AcNi2Sb2 (P4/nmm), (101) slab, no spin by r2SCAN -> surface energy 1.1 J/m²
ThZrBi (P4/nmm), (113) slab by r2SCAN+rVV10 -> surface energy 1.4 J/m²
LiWO2 (P-1), (10-1) slab by r2SCAN (remark: may be polar) -> surface energy 1.7 J/m²
Ti8CN2 (C2/m), (001) surface by r2SCAN -> surface energy 1.9 J/m²
Ni4IrB3 (I4/mcm), (102) slab, no spin by r2SCAN (remark: perhaps lowered by a distortion) -> surface energy 1.7 J/m²
ordered La2Te1.5S1.5 (Pmc2_1), (001) slab by r2SCAN+rVV10 (remark: may be polar) -> surface energy 0.8 J/m²
Sr3Ti2O7 (P4/mmm), (100) slab by r2SCAN -> surface energy 1.2 J/m²
RhAl (Pnma), (102) slab by r2SCAN -> surface energy 1.9 J/m²
Al2WO6 (P4_2/mnm), (211) slab by r2SCAN -> surface energy 1.2 J/m²
Ta5W4C10 (P-1), (120) slab by r2SCAN -> surface energy 1.6 J/m²
CaLa2ZrO6 (Ibca), (110) slab by r2SCAN -> surface energy 1.0 J/m²
Sc3Ag2Zn2 (Immm), (110) slab by r2SCAN -> surface energy 1.2 J/m²